DFT results

When an O atom (neighbours Zn at 1.87 Å (which has 3 O), Zn at 1.92 Å (4 O), Zn at 1.92 Å (4 O)) in InGaZnO4 (amorphous, low density, 5.24 g/cm³) (defect-free, melt-quenched sample 8, broadened by 1 eV, energy scale aligned to the experimental peak of ZnO) is calculated with LAK with a full core hole on r2SCAN geometries (remark: such values missed their lab check; a learned potential made the glass), the onset of the O K-edge absorption (where the cross-section reaches 0.25 Mb) is 531.06 eV, the centroid of the O K-edge absorption (over 528 to 548 eV) is 538.17 eV, the peak energy of the O K-edge absorption (1st of 4 peaks) is 532.4 eV, the peak energy of the O K-edge absorption (2nd of 4 peaks) is 534.1 eV, the peak energy of the O K-edge absorption (3rd of 4 peaks) is 539.0 eV and the peak energy of the O K-edge absorption (4th of 4 peaks) is 544.6 eV.